{"compound": "cubic spinel ZnGa2O4", "system": "uniaxial strain ε = +2.4% along [111]", "method": "AM05", "calculated minimum direct energy gap [eV]": 2.515}
{"compound": "Lu1 Nb1 O8 Si2", "space_group": "I-4m2, no. 119", "system": "+3% equibiaxial strain in (001), other strain components zero", "method": "SCAN", "calculated minimum direct energy gap [eV]": 3.140}
{"compound": "Hf2ZrS3Se3", "space_group": "P3m1", "method": "rev-vdW-DF2", "remark": "doubtful: the gap is so narrow that the bands may be crossed or inverted", "calculated minimum direct energy gap [eV]": 0.913}
{"compound": "wurtzite GaN", "method": "GW (G₀W₀@PBEsol)", "calculated minimum direct energy gap [eV]": 3.156, "observed": "band gap 3.39 eV (2H, 300 K)"}
{"compound": "Ba6 O10 Si1 Sn1", "space_group": "I-42m, no. 121", "method": "HSE06@PBE", "calculated minimum direct energy gap [eV]": 3.471}
{"compound": "P1 Se3 Sr1", "space_group": "P2_1/c, no. 14", "system": "under biaxial strain of +0.75% in the (001) plane", "method": "HSE06@PBE", "calculated minimum direct energy gap [eV]": 3.038}
{"compound": "Al1 In1 Sb2", "space_group": "R3m, no. 160", "system": "strained +6.75% in shear between [11-20] and [0001]", "method": "GW (G₀W₀@PBE)", "calculated minimum direct energy gap [eV]": 0.386}
{"compound": "Ga1 In2 P3", "space_group": "P3m1, no. 156", "method": "HSEsol", "calculated minimum direct energy gap [eV]": 1.351}
{"compound": "Ge1 N4 Si2", "space_group": "P2_1/m, no. 11", "system": "under biaxial strain of -1.2% in the (100) plane", "method": "HSE06@PBE", "calculated minimum direct energy gap [eV]": 5.540}
{"compound": "O4 Sn3 Zn1", "space_group": "I4mm, no. 107", "system": "+2% [001] uniaxial strain, lateral dimensions fixed", "method": "r2SCAN+D3(BJ)", "remark": "doubtful: the k-points may have missed a band edge, or a crossing of bands", "calculated minimum direct energy gap [eV]": 2.354}
{"compound": "stibnite-type Bi2S3", "system": "under biaxial strain of +1.2% in the (001) plane", "method": "PBE+D3(BJ)", "calculated minimum direct energy gap [eV]": 1.293, "observed": "Bi2S3 (Pnma): smallest direct gap 1.7 eV (electrodeposited film)"}
{"compound": "Ag2ZnSnS4", "space_group": "I-42m", "system": "+1.5% biaxial strain in the (110) plane", "method": "optB88-vdW", "remark": "doubtful: the gap is so narrow that the bands may be crossed or inverted", "calculated minimum direct energy gap [eV]": 0.065}
{"compound": "AlInN2", "space_group": "P-4m2", "method": "GW (G₀W₀@PBEsol)", "calculated minimum direct energy gap [eV]": 1.891, "observed": "Al0.5In0.5N (alloy, wurtzite, P63mc): optical gap 2.56 eV (film, sputtered on sapphire, degenerate n-type 10^20-10^21 cm-3, Burstein-Moss shifted)"}
{"compound": "Cl2 O2 Ti1 Zn1", "space_group": "Pmm2, no. 25", "system": "fixed CdTiO2Cl2 cell", "method": "PBEsol0", "calculated minimum direct energy gap [eV]": 4.238}
{"compound": "Y2Al3B3N8", "space_group": "Pm", "method": "r2SCANh", "calculated minimum direct energy gap [eV]": 2.512}
{"compound": "Al2 As1 P1", "space_group": "R3m, no. 160", "system": "under biaxial strain of -1% in the (0001) plane", "method": "GW (G₀W₀@PBE)", "calculated minimum direct energy gap [eV]": 2.927}